[r2SCAN] CuAg8 [I4/mmm]: unscreened plasma energy of the conduction electrons = 8.88 eV, lowest principal unscreened plasma frequency = 8.63 eV, localised surface plasmon Q factor (−ε_1/ε_2) for 633 nm light = 11, solar absorptance of an opaque sample = 9 %, luminous transmittance T_lum for a 10 nm thin film = 59 %, spectral width of the hyperbolic regime = 0.00 eV
[r2SCAN] Ca₂RuGa₆ [P-3m1]: unscreened plasma energy of the conduction electrons = 3.80 eV, lowest principal unscreened plasma frequency = 3.69 eV, position of the lowest plasmon resonance = 14.11 eV, localised surface plasmon Q factor (−ε_1/ε_2) for 633 nm light = 0.39, solar absorptance of an opaque sample = 34 %, luminous transmittance T_lum for a 10 nm thin film = 21 %
[r2SCAN] TaCo₂Rh [P4/mmm]: unscreened plasma energy of the conduction electrons = 4.10 eV, lowest principal unscreened plasma frequency = 3.82 eV, position of the lowest plasmon resonance = 16.00 eV, solar absorptance of an opaque sample = 41 %, luminous transmittance T_lum for a 10 nm thin film = 9 %, spectral width of the hyperbolic regime = 0.00 eV
[r2SCAN] Y3Pt12Ga [P4/mmm]: unscreened plasma energy of the conduction electrons = 3.61 eV, lowest principal unscreened plasma frequency = 2.47 eV, position of the lowest plasmon resonance = 13.01 eV, solar absorptance of an opaque sample = 43 %, luminous transmittance T_lum for a 10 nm thin film = 14 %, spectral width of the hyperbolic regime = 0.00 eV
[r2SCAN] V₅Pt [C2/m]: unscreened plasma energy of the conduction electrons = 4.67 eV, lowest principal unscreened plasma frequency = 4.19 eV, position of the lowest plasmon resonance = 10.98 eV, localised surface plasmon Q factor (−ε_1/ε_2) for 633 nm light = 0.25, solar absorptance of an opaque sample = 35 %, luminous transmittance T_lum for a 10 nm thin film = 18 %
[r2SCAN] Pd₅Sb₂ [C2/m]: unscreened plasma energy of the conduction electrons = 4.63 eV, lowest principal unscreened plasma frequency = 4.16 eV, position of the lowest plasmon resonance = 14.13 eV, localised surface plasmon Q factor (−ε_1/ε_2) for 633 nm light = 0.26, solar absorptance of an opaque sample = 38 %, luminous transmittance T_lum for a 10 nm thin film = 31 %
[r2SCAN] Pd6BiSb2 [P-62m]: unscreened plasma energy of the conduction electrons = 5.34 eV, lowest principal unscreened plasma frequency = 4.62 eV, position of the lowest plasmon resonance = 13.39 eV, localised surface plasmon Q factor (−ε_1/ε_2) for 633 nm light = 0.22, solar absorptance of an opaque sample = 40 %, luminous transmittance T_lum for a 10 nm thin film = 31 %
[r2SCAN] CaMgAg₂Al₂ [P-3m1]: unscreened plasma energy of the conduction electrons = 5.92 eV, lowest principal unscreened plasma frequency = 3.86 eV, position of the lowest plasmon resonance = 11.32 eV, localised surface plasmon Q factor (−ε_1/ε_2) for 633 nm light = 0.54, solar absorptance of an opaque sample = 33 %, luminous transmittance T_lum for a 10 nm thin film = 26 %